DFT results

MgRh₆P₄ (No. 187)
functional: r²SCAN
second-order elastic constant C11: 348 GPa
second-order elastic constant C12: 166 GPa
second-order elastic constant C13: 171 GPa
second-order elastic constant C33: 290 GPa
second-order elastic constant C44: 33.6 GPa

Cs₂Hg₃I₈·H₂O (No. 8)
functional: r2SCAN+rVV10 shifted to the HSE06 gap
calculated onset energy in excess of the band gap E_g: 0.04 eV
direct optical absorption onset E_onset at 10 μm⁻¹: 3.09 eV
direct contribution to the absorption coefficient at 589 nm: 0.00 per μm
η_max of an ideal 0.5 μm thick solar cell (direct transitions only): 10.2 %